Simulation summary

| crystal | space group | method | rate of change of the top mode's frequency with pressure [cm-1/GPa] | −∂ln ν/∂ln V for the topmost phonon mode | γ_min for phonon modes with ω ≥ 50 cm-1 | bulk modulus of elasticity [GPa] |
|---|---|---|---|---|---|---|
| TlCuPO₄ | C2/c | DFT (r2SCAN) | 5.9 | 0.12 | -0.26 | 24 |
| Ag₂NiScF₇ | Imm2 | r2SCAN+U | 7.4 | 0.94 | -2.3 | 71 |